Simulation summary

intermediate in the aqueous cleavage of the Si-Cl bond of Si(SiH3)3-Cl (a cluster model of silicon after a halogen's etch) by HF2⁻, 6 further explicit waters, etchant at 1 mol/L, associative path; at this point: adduct | ωB97M-V/SMD//B3LYP-D4 | WBI of the Si–Cl bond to the leaving group: 0.33 | central Si atomic charge (IAO): 0.41 e | IAO partial charge of the leaving chlorine atom: -0.66 e | Si-F WBO (newly formed bond): 0.40